The reaction Mo(C6H6)2 → Mo(C6H6)* + C6H6 at a full inhibitor layer of acetic acid (bound by AcOH + NH2* → C2H3O2* + NH3; 4.3 per nm²) on a-Si3N4 with an areal density of 4.3 per nm² for NH2 and 4.3 per nm² for NH (lateral cell area 1.16 nm², under 10 Pa of gas) was studied in transition-state theory on HSE06-D3(BJ)//r2SCAN+rVV10 (remark: not checked against measurements; a structure isn't fully relaxed; from a constrained structure, not a true saddle; its edge-sharing tetrahedra may be unusually reactive; one patch of a glass that a learned potential made; the slab has a lower form; the true top may be higher; with estimated vibrations), where its common logarithm of the net per-site reaction rate in s⁻¹ at 150 °C, competition from other reactions ignored equals -13.1, its common logarithm of the net per-site reaction rate in s⁻¹ at 250 °C, competition from other reactions ignored equals -10.0 and its common logarithm of the net per-site reaction rate in s⁻¹ at 350 °C, competition from other reactions ignored equals -7.9. Within transition-state theory on optB88-vdW//r2SCAN+rVV10, the reaction [C2H3O2]* + MoOF4 → F* + [C2H3O2]MoOF3 at a full inhibitor layer of acetic acid (bound by AcOH + OH* → C2H3O2* + H2O; 3.4 per nm²) on amorphous SiO2 with 4.1×10¹⁴ OH/cm² (lateral cell area 1.45 nm², under 10 Pa of gas) (remark: not checked against measurements; from a constrained structure, not a true saddle; one patch of a glass that a learned potential made; the slab has a lower form; with estimated vibrations) is found to have a common logarithm of the net per-site reaction rate in s⁻¹ at 250 °C, competition from other reactions ignored of 3.4, a common logarithm of the net per-site reaction rate in s⁻¹ at 400 °C, competition from other reactions ignored of 2.5 and a common logarithm of the net per-site reaction rate in s⁻¹ at 550 °C, competition from other reactions ignored of 1.9. The reaction Ru(cymene)(chd) → Ru(cymene)* + chd* (Ru(cymene)(chd) = (1,3-cyclohexadiene)(p-cymene)ruthenium) at a full inhibitor layer of (dimethylamino)trimethylsilane (bound by SiMe3(NMe2) → SiC5H14N* + ½ H2; 1.9 per nm²), less one molecule per cell, on pristine Ru(0001) (lateral cell area 1.57 nm², under 10 Pa of gas) was studied in transition-state theory on optB88-vdW//r2SCAN+rVV10 (remark: not checked against measurements; a spectator ligand has slipped on or left its metal; an unconfirmed saddle; the product can fall back, so it assumes a further step that takes 1 s; with estimated vibrations), where its common logarithm of the net per-site reaction rate in s⁻¹ at 150 °C, competition from other reactions ignored equals -3.3, its common logarithm of the net per-site reaction rate in s⁻¹ at 250 °C, competition from other reactions ignored equals -2.5 and its common logarithm of the net per-site reaction rate in s⁻¹ at 350 °C, competition from other reactions ignored equals -2.2.